DFT results

formula & space group & system & functional & remark & result \\
\hline
HfNbN₂ & P6̄ & - & PET-OMat-S (machine-learned potential) & without LO-TO splitting & top optical phonon 661 cm⁻¹ \\
KLaSn₂O₆ & I4̄2m & - & PBEsol & - & energy of formation -2.21 eV per atom \\
TaMoN₂ & Imm2 & - & r2SCAN & - & volume 10.5 Å³ per atom \\
SnPt₂S₂Te₃Se & - & free-standing 2D crystal, +2.4% uniaxial strain along the shortest lattice vector & vdW-DF-cx & doubtful & ionization potential 5.44 eV \\
HfSi2C2Sn & Imm2 & - & PET-OMAD-S (machine-learned potential) & - & volume 14.7 Å³ per atom \\
Ti₂VCN₂ & P3̄m1 & - & SevenNet-0 (machine-learned potential) & without LO-TO splitting & top optical phonon 533 cm⁻¹ \\
rocksalt titanium monocarbide & Fm3̄m & - & LDA & without LO-TO splitting & top optical phonon 552 cm⁻¹ \\
monoclinic silver(I) telluride & - & - & PBEsol & - & shortest distance from Ag to its first shell of neighbours 2.816 Å; longest distance from Ag to its first shell of neighbours 3.107 Å \\
HfZrN2 & P4/mmm & +1.6% biaxial strain in the (001) plane, other dimensions held & r2SCAN & without LO-TO splitting & top optical phonon 511 cm⁻¹ \\
α-cristobalite silicon dioxide & P4₁2₁2 & -1% [001] uniaxial strain & PBE & - & lowest optical phonon at the zone centre (negative if imaginary) 48.04 cm⁻¹ \\
InGaPAs & Pmm2 & (001)-plane biaxial strain: +0.75% & LDA & - & calculated band gap 0.29 eV \\
SnGeS₂ & Pmn2₁ & +1.8% shear, axes [001] and [100] & LDA & doubtful & mean electron mass 0.30 electron masses \\
Si₈C₅Ge₃ & Cm & - & r2SCAN & - & density of states within about 0.4 eV of the Fermi level 0.090 states/eV per atom \\
ZrTa2 & I4/mmm & -3% uniaxial strain along [001] & LDA & - & density of states within about 0.2 eV of the Fermi level 1.384 states/eV per atom; mean Fermi velocity 3.549 10⁵ m/s; energy relative to the unstrained cell 7.669 meV/atom; uniaxial stress, positive in tension -3.887 GPa \\
Sn₃As₄ & P4̄3m & - & PBE & - & volume 28.9 Å³ per atom \\
As₂FeAlO₆ & R3m & - & PBEsol & - & energy of formation -1.63 eV per atom \\
CoAgCu₃ & I4mm & (001)-plane biaxial strain: +0.8% & PBEsol & - & volume 12.3 Å³ per atom \\
Hg₅S₂Se₂Te & R3m & - & PBE & - & energy of formation -0.14 eV per atom \\
VSnSe₄ & P3̄m1 & spin-unpolarized & PBE+D3(BJ) & - & density of states within about 0.4 eV of the Fermi level 0.617 states/eV per atom; energy relative to the ferromagnetic start 152.7 meV per V atom \\
scandium aluminate & I4/mcm & - & MACE-MPA-0 (machine-learned potential) & - & lowest optical phonon at the zone centre (negative if imaginary) -293.9 cm⁻¹ \\
GeSi₂O₆ & C2 & -1.2% [001] uniaxial strain & PBEsol & - & volume 13.0 Å³ per atom \\
Bi2Te & P4/nmm & at 2 GPa & GFN1-xTB (tight binding) & - & volume 26.2 Å³ per atom \\
Ag3VO4 & C2/c & -2.25% biaxial strain in the (001) plane, other dimensions held & HSE06 & - & calculated smallest direct gap 2.392 eV \\
niobium ditelluride & - & free-standing 2D crystal & LDA & - & work function 5.25 eV \\